First-principles data

An O atom (neighbours Ga at 1.81 Å (which has 4 O), In at 2.06 Å (5 O), In at 2.14 Å (5 O); 2.72 Å from the defect) at interstitial H (charge -1; as H on metal; nearest metals In at 1.8 Å, In at 2.0 Å, Ga at 3.0 Å, Ga at 3.0 Å and In at 3.1 Å) in amorphous InGaZnO4 was studied in r²SCAN (remark: such values missed their lab check; a learned potential made the glass; usually not the lowest form at this charge; includes a lasting rearrangement of the glass), where its quadrupole coupling C_Q of ¹⁷O equals 6.10 MHz and its field-gradient asymmetry η equals 0.48. An O atom (bonded to 3 Ga; 2.87 Å from the defect) at an O vacancy (charge 0; the missing O was bonded to 2 Ga and 2 Zn; nearest metals Ga at 1.5 Å, Ga at 1.7 Å, Zn at 2.5 Å, Zn at 2.6 Å and Ga at 3.3 Å) in amorphous Ga-Zn oxide (Ga:Zn = 5:1) was studied in r²SCAN (remark: such values missed their lab check; a learned potential made the glass), where its quadrupole coupling C_Q of ¹⁷O equals 3.94 MHz and its field-gradient asymmetry η equals 0.57.